{"formula": "VWO4", "sg": "P-1", "xc": "r²SCAN+U", "formation energy per atom [eV atom⁻¹]": -2.3}
{"formula": "LaAuSi", "sg": "Imma", "xc": "DFT-r2SCAN", "formation energy per atom [eV atom⁻¹]": -0.9}
{"formula": "GdPt5", "sg": "F-43m", "xc": "DFT-PBE", "formation energy per atom [eV atom⁻¹]": -0.6}
{"formula": "Rb2ZnSiS4", "sg": "C2", "xc": "r²SCAN+rVV10", "formation energy per atom [eV atom⁻¹]": -1.2}